DFT results

Task: estimate the r²SCAN+rVV10 result for a surface Si atom (bonded to 4 Ni and Si, and to Pt of the adsorbate; 0.2 Å above the adsorbate-free surface's top heavy atom) beside intact adsorbed Pt(MeCp)Me3 on clean NiSi(010) slab (Miller indices referred to the Pnma cell with b shortest) (coverage 0.89 per nm²) (remark: the thin slab distorts; the surface is metastable, as it has a lower form; partly dissociated, with a bond stretched by over 18%; at best metastable, as a reacted form is lower).
Answer: shortest bond length Si-Ni 2.27 Å, longest bond length Si-Ni 2.48 Å, bond length Si-Si 2.49 Å and bond length Si-Pt (to the adsorbate) 2.47 Å

Task: estimate the r²SCAN on HSE06 geometries result for a Pb dopant on a Si site in alpha-quartz SiO2 [No. 154] (charge +1, spin 1/2, about C1 symmetry, nucleus: Pb with 4 O at 1.97 to 2.21 Å, part of the defect, 2.21 Å from the atom with the most spin) (remark: HSE06, which gave the structure, may spread the hole too far; the isotropic part lacks core polarization).
Answer: isotropic ²⁰⁷Pb hyperfine coupling a -107 MHz and axial ²⁰⁷Pb hyperfine coupling b (A∥ = a + 2b) -13.2 MHz

Task: estimate the r²SCAN+rVV10//rev-vdW-DF2 result for the reaction CH3C(O)O* + O* → CH2C(O)O* + OH* on the Ir(111) surface (remark: the same calculation in rev-vdW-DF2 missed its lab check).
Answer: activation barrier from the separately adsorbed reactants 1.81 eV

Task: estimate the scalar-relativistic CCSD(T) result for a two-atom system of uncharged C and Bi in free space (lowest electronic state found, relative to the separate atoms) (remark: not checked against measurements).
Answer: interaction energy (0.3 Å apart) 3238.7 eV, interaction energy (0.35 Å apart) 2197.4 eV, interaction energy (0.4 Å apart) 1547.1 eV, interaction energy (0.45 Å apart) 1122.9 eV, interaction energy (0.5 Å apart) 831.8 eV and interaction energy (0.6 Å apart) 472.7 eV

Q: What does rev-vdW-DF2//r²SCAN+rVV10 give for the reaction GaCH3(g) → GaCH3* (adsorption of a growth species) on clean InN(11-20) (1.40 nm² cell) (remark: not checked against measurements)?
A: The adsorption energy (negative if bound) is -2.31 eV.

Q: What does r²SCAN on r²SCAN+rVV10 geometries give for a Pca2_1 Hf0.5Zr0.5O2 (011) slab in vacuum (8 cation layers) (polar axis c, Hf and Zr in alternate planes, with 3 NH3 taken up on each face per 37 Å² cell) (remark: not checked against measurements; includes the effect of the field from its faces' net charge; rough, as the bare film leaves this phase)?
A: The energy change from the bare film (per NH3 taken up, negative if favorable) is -0.681 eV.

Task: estimate the PBE0-D3(BJ)//ωB97X-D3(BJ) result for the gas-phase dissociative electron attachment e⁻ + InEt2(hmds) → InEt2⁻ + hmds (hmds: bis(trimethylsilyl)amido) (remark: not checked against measurements).
Answer: thermochemical threshold energy at 0 K 2.32 eV

Task: estimate the rev-vdW-DF2//r²SCAN+rVV10 result for the reaction Al* + 3 F* + 3 H2(g) → Al vacancy + AlH3(g) + 3 HF(g) at a top Al atom (originally bonded to 5 F) on 5-fold site of α-AlF3(01-12) (1.92 nm² cell) (remark: r2SCAN+rVV10 missed its lab check on which materials etch).
Answer: overall reaction energy per atom removed 9.87 eV

Task: estimate the r²SCAN molecular dynamics result for the recoil ejection of Si(OH) from the surface of Si(111), with one OH on each top Si atom (kick along the outward normal to the group Si(OH) as a whole, which has 3 Si-Si bonds to the surface and whose Si lies 2.15 Å below the highest atom, 1.15 nm² cell at 0 K, one trajectory after a recoil of 7.871 eV).
Answer: kinetic energy of the Si(OH) along the normal (at 8.8 fs) 6.99 eV, kinetic energy of the Si(OH) along the normal (at 19.3 fs) 4.76 eV, kinetic energy of the Si(OH) along the normal (at 31.3 fs) 2.76 eV, kinetic energy of the Si(OH) along the normal (at 47.8 fs) 1.89 eV, kinetic energy of the Si(OH) along the normal (at 67.3 fs) 1.40 eV and kinetic energy of the Si(OH) along the normal (at 88.3 fs) 1.05 eV

Q: What does r²SCAN with half a core hole give for an O atom (neighbours Ga at 1.82 Å (which has 4 O), Zn at 1.99 Å (4 O), In at 2.10 Å (5 O)) in a-InGaZnO4 (low density, 5.53 g/cc) (defect-free, quenched sample 2, 1 eV broadening, energy scale calibrated to ZnO's measured peak) (remark: not checked against measurements; a learned potential made the glass)?
A: The peak cross-section of the O K-edge absorption (1st of 4 peaks) is 1.03 Mb, the peak cross-section of the O K-edge absorption (2nd of 4 peaks) is 0.93 Mb, the peak cross-section of the O K-edge absorption (3rd of 4 peaks) is 0.96 Mb and the peak cross-section of the O K-edge absorption (4th of 4 peaks) is 0.52 Mb.

Task: estimate the rev-vdW-DF2 result for gaseous Cu2(C10H19N2)2 in the saturated vapor over solid Cu2(C10H19N2)2 (C10H19N2 has SMILES CC(C)(C)N=C1CCC(C)(C)[N-]1) (molecular crystal, space group P21/c, 2 formula units per primitive cell) (remark: this method missed its lab check on differences between like compounds; melting and decomposition are ignored; this method overstates metal-organics' vapor pressures, on average over tenfold; a very soft mode may overstate the entropy and pressure; this functional's sublimation energies depend on the pseudopotentials).
Answer: mole fraction (at the temperature where the vapor pressure is 1 Torr) 1

Q: What does LAK on r²SCAN geometries give for Si3Ge (P-4m2) with a substitutional As concentration of 1.9×10²⁰/cm³ (1.56% of Ge lattice sites) (ordered alloy, periodic array of neutral dopants, at the undoped r2SCAN lattice, no spin-orbit coupling) (remark: the same calculation in HSE06 missed its lab check; the sampled k-points may miss some valleys)?
A: The optical effective mass (undoped host with as many electrons in jellium) is 0.444 m_e and the unscreened plasma energy (undoped host with as many electrons in jellium) is 0.765 eV.

Q: What does RPBE on rescaled r²SCAN geometries give for C trapped at a vacancy of Ni in Ni3Si [Pm-3m] (remark: not checked against measurements)?
A: The log10 of the vacancies per host atom needed to trap half of the C (100 °C) is -6.8, the log10 of the vacancies per host atom needed to trap half of the C (400 °C) is -4.2 and the log10 of the vacancies per host atom needed to trap half of the C (800 °C) is -3.0.

Task: estimate the RPBE on r²SCAN+rVV10 geometries result for a shorted capacitor of polar (Pca21) Hf0.5Zr0.5O2 (111) between Ru(0001) electrodes (6 cation planes thick, ordered alloy, hcp Ru strained to fit the film, abrupt single-domain model, polarization counted from cubic fluorite, with Al in place of all the outermost cations and 1/2 O removed for each outermost cation at its top interface, polarized away from the top interface) (remark: not checked against measurements).
Answer: shift of the top interface's electron barrier from the stoichiometric interface's 0.12 eV

Task: estimate the DD-RSH-CAM result for a Ge dopant on a S site in hawleyite (CdS) (remark: a further charge may be stable).
Answer: highest stable charge 4 e and lowest stable charge -1 e

Task: estimate the r²SCAN + harmonic transition-state theory result for Cl(i) diffusion in cubic Pd [No. 225] (under 1 bar of Cl2, as if the solution stayed dilute and no compound formed) (remark: not checked against measurements; run without spin, though r2SCAN would give the crystal moments).
Answer: log10 of the permeability in atoms/(m s) (100 °C) -29.6, log10 of the permeability in atoms/(m s) (400 °C) -8.5 and log10 of the permeability in atoms/(m s) (800 °C) 1.3

Q: What does transition-state theory on rev-vdW-DF2//r²SCAN+rVV10 give for the reaction Ru(tmm)(CO)3 → C7H5O3Ru* + H* (by C-H scission; Ru(tmm)(CO)3 = tricarbonyl(trimethylenemethane)ruthenium) at a full inhibitor layer of HCOOH (bound by HCOOH → CHO2* + ½ H2; 7.6 per nm²) on clean ruthenium (0001) surface (1.57 nm² cell, gas at 10 Pa) (remark: not checked against measurements; a higher saddle may lie on the way; an unconfirmed saddle; the inhibitors move aside, over an unknown barrier; with estimated vibrations)?
A: The log10 of the rate constant of the reaction from the adsorbed state in s⁻¹ (250 °C) is -17.0.

Q: What does PBE0-D3(BJ)/SMD//B3LYP-D4 give for the aqueous cleavage of the Ge-Ge bond of GeH3-GeH3 (a cluster model of germanium) by F⁻ (3 further explicit waters, etchant at 1 mol/L, direct path with no adduct) (remark: this method missed its lab check; no saddle was found, so a constrained structure stands in for it)?
A: The Gibbs energy of the first transition state relative to the separated reactants (Ge-F forms and Ge-Ge breaks, 25 °C) is 141.0 kJ/mol and the Gibbs energy of the second transition state relative to the separated reactants (Ge-O forms, 25 °C) is 142.9 kJ/mol.

Task: estimate the r²SCAN+rVV10 result for the reaction O-H* + Hf(NMe2)4 → O-Hf(NMe2)3* + HNMe2 (Hf(NMe2)4 = tetrakis(dimethylamido)hafnium) on hydroxylated m-ZrO2(-111) with 4.5 bridging OH/nm² (1.33 nm² cell) (remark: not checked against measurements).
Answer: reaction energy (from the separated reactants to the separated products) -3.22 eV

Task: estimate the r²SCAN with semicore states result for a Zn atom (bonded to 4 O at 1.89 to 2.08 Å) in a-GaZnO (Ga:Zn = 1:5) (defect-free, quenched sample 1) (remark: such values missed their lab check; a learned potential made the glass).
Answer: quadrupole coupling C_Q of ⁶⁷Zn -33.5 MHz

Task: estimate the PBE0-D3(BJ)//ωB97X-D3(BJ) result for gaseous RuBr3⁺ (triplet, cation of: ruthenium tribromide) (remark: a ground state's spin is unsure).
Answer: electronic energy of the quintet relative to the triplet -0.02 eV

Q: What does LAK ΔSCF on r²SCAN geometries give for an O atom (of a hydroxyl; neighbours Zn at 2.02 Å (which has 4 O), In at 2.13 Å (5 O), In at 2.38 Å (5 O); H at 0.970 Å; 0.97 Å from the defect) at interstitial H (charge +1; as a hydroxyl; nearest metals Zn at 2.5 Å, In at 2.5 Å, Zn at 2.7 Å, In at 2.8 Å and Ga at 3.5 Å) in In-Ga-Zn oxide (amorphous, 3:1:2 metal atomic ratio) (remark: a learned potential made the glass; includes a lasting rearrangement of the glass; without the cell's charged background, about 0.2 eV higher per unit of positive charge)?
A: The core-level O 1s binding-energy shift (relative to its element's mean in the defect-free film) is 2.21 eV.

Q: What does HSE06+rVV10 on r²SCAN+rVV10 geometries give for one Cr atom on free-standing graphene with a divacancy (remark: not checked against measurements; leaving the opening costs more)?
A: The barrier to pass through the sheet from where it lands is 0.43 eV.

Task: estimate the HSE06 (partly with r²SCAN force constants) + T-matrix and Boltzmann transport result for a P dopant on an O site in α-Al2O3 (charge -1, no free-carrier scattering, 1e20 defects/cm³) (remark: the same calculation in r2SCAN missed its lab check on dopants that give free carriers; the defect's scattering is probably a little low).
Answer: lattice thermal conductivity at 300 K (perpendicular to c) 27.4 W/(m K) and lattice thermal conductivity at 300 K (along c) 28.3 W/(m K)